tetragonal In2Se5 (#87), (101) facet, Se-terminated, with In, Se and Se beneath, from the bulk band edges | r2SCAN+rVV10 | valence band maximum below the vacuum level: 5.86 eV
orthorhombic SrYAgSe3 (#63), (011) facet, Ag-terminated, with Se beneath, from the bulk band edges | r2SCAN+rVV10 | valence band maximum below the vacuum level: 5.51 eV
monoclinic LaMnTeO6 (#15), (011) facet, terminated by 2 O, with 2 O and MnTe beneath, from the bulk band edges | r2SCAN+U | valence band maximum below the vacuum level: 5.88 eV
orthorhombic CsDyCdTe3 (#63), (010) facet, terminated by a half layer of Cs, with 2 Te beneath, from the bulk band edges | r2SCAN+rVV10 (remark: 4f levels left out) | valence band maximum below the vacuum level: 2.84 eV
tetragonal Ti2Pt2GaSb (#122), (112) facet, Ti-terminated, with Ti and 2 Pt beneath, from the bulk band edges | r2SCAN | valence band maximum below the vacuum level: 3.87 eV
orthorhombic CaFeOSe (#62), (013) facet, O-terminated, with Fe beneath, from the bulk band edges | r2SCAN | valence band maximum below the vacuum level: 4.01 eV
stannite Cu2ZnSiTe4 (#121), (101) facet, terminated by a half layer of Zn, with Te beneath, from the bulk band edges | HSE06 | valence band maximum below the vacuum level: 5.20 eV
orthorhombic ordered ZnSn0.5Ge0.5N2 (#31), (010) facet, Zn2N2-terminated, with SnGeN beneath, from the bulk band edges | HSE06 | valence band maximum below the vacuum level: 6.08 eV
CaF2 (Pnma), (100) surface, ending in F over F and 2 Ca, from the bulk band edges | r2SCAN | valence band maximum below the vacuum level: 8.75 eV; vs experiment: CaF2 (Fm-3m): ionisation energy = 11.96 eV (printed as work function, Fermi energy plus half the gap)
tetragonal MnSn4Te5 (#79), (110) facet, Te-terminated, with Sn beneath, from the bulk band edges | r2SCAN+rVV10 | valence band maximum below the vacuum level: 4.21 eV
SrAg2GeF8 (P2/m), (001) surface, ending in F over 2 Ag, from the bulk band edges | HSE06 | valence band maximum below the vacuum level: 6.17 eV
Ca2ZnN2 (I4/mmm), (101) surface, ending in Ca over N, from the bulk band edges | HSE06 | valence band maximum below the vacuum level: 2.37 eV